Computed values

BeCd5S5Se (space group Cm) by DFT-r2SCAN → electron effective mass m* 0.18 m0